Simulation summary

Calculations on an O atom (bonded to 3 In; to 3 In and 1 Zn without the defect; 2.25 Å from the defect) at an O vacancy (charge +2; the missing O was bonded to 2 In, 1 Ga and 1 Zn; nearest metals Ga at 2.1 Å, In at 2.4 Å, Zn at 2.6 Å, In at 2.8 Å and Zn at 3.2 Å) in non-crystalline InGaZnO4 with DFT-r2SCAN (remark: not checked against measurements; a learned potential made the glass; includes a lasting rearrangement of the glass; without the cell's charged background, about 0.2 eV higher per unit of positive charge; with the core hole its sign may differ) yield an initial-state O 1s binding-energy shift (relative to its element's mean in the defect-free film) of 0.14 eV and an initial-state O 1s binding-energy shift (relative to the same atom without the defect) of 0.33 eV.